DFT results

## triclinic Ta$_2$CrTe$_6$ (space group P-1)
r2SCAN+rVV10 results
volume: 27.9 Å³ per atom

## cubic Ru$_7$Nb$_4$Ge$_6$ (space group Im-3m)
DFT-r2SCAN results
volume: 15.1 Å³ per atom

## orthorhombic NiCu$_2$YSr$_2$O$_7$ (space group Ima2)
r2SCAN+U results
volume: 12.9 Å³ per atom

## monoclinic Ga$_6$IrY$_2$ (space group C2/m)
DFT-r2SCAN results
volume: 18.4 Å³ per atom

## monoclinic ScPbCsTe$_3$ (space group P2$_1$/m)
r2SCAN+rVV10 results
volume: 37.7 Å³ per atom

## monoclinic SiPN$_3$ (space group Cc)
DFT-r2SCAN results
volume: 11.2 Å³ per atom

## lithium hafnium ruthenium oxide Li₄HfRuO₆ (space group C2)
DFT-r2SCAN results
volume: 9.5 Å³ per atom

## monoclinic GaPd$_6$Sr$_2$Si (space group C2/m)
DFT-r2SCAN results
volume: 20.4 Å³ per atom

## HfCr2 (space group Cmcm)
DFT-r2SCAN results
volume: 15.8 Å³ per atom

## Y3CuAl3Ge2 (space group P-62m)
DFT-r2SCAN results
volume: 19.6 Å³ per atom

## KPdZrF7 (space group Pnna)
DFT-r2SCAN results
volume: 14.4 Å³ per atom

## triclinic TiCs$_2$Se$_2$S (space group P-1)
r2SCAN+rVV10 results
volume: 37.1 Å³ per atom

## orthorhombic Fe$_{11}$VY (space group Imm2)
DFT-r2SCAN results
volume: 13.3 Å³ per atom

## orthorhombic PuAg$_2$S$_3$ (space group Immm)
DFT-r2SCAN results
volume: 20.8 Å³ per atom

## orthorhombic Ga$_2$NiSc$_5$ (space group Pbam)
DFT-r2SCAN results
volume: 19.6 Å³ per atom

## trigonal AgAlSe$_2$O$_8$ (space group P-3)
DFT-r2SCAN results
volume: 12.5 Å³ per atom